Computed values

| formula | space group | method | volume [Å^3/atom] |
|---|---|---|---|
| ZrSi3S8 | P2_1/c | r²SCAN+rVV10 | 23.0 |
| Zr14O3N13 | Pm | r2SCAN | 12.5 |
| Tc3H | P6_3/mmc | PBEsol | 11.0 |
| La4Mo3O12 | P-1 | r²SCAN+U | 13.1 |
| Be2FeAl3O8 | P2_1/m | r²SCAN+U | 8.5 |
| BeZnSi2As4 | I-4 | HSE06 | 20.2 |
| Ti16Ru15Sb | Fm-3m | PBEsol | 14.4 |
| Tl6Cd2Br3Cl7 | Cm | r²SCAN+rVV10 | 29.4 |